| Formula | Symmetry | Method | Result |
|---|---|---|---|
| Cd2Ca | P6/mmm | DFT-r2SCAN | energy of formation -0.36 eV per atom |
| BeSc2C2 | I4/mmm | r2SCAN+rVV10 | volume 12.6 Å³ per atom |
| Ba2MnCrO6 | R-3m | DFT-r2SCAN | volume 12.7 Å³ per atom |
| Zr2Br3Cl | P21/m | r2SCAN+rVV10 | net moment 0.00 μB per atom |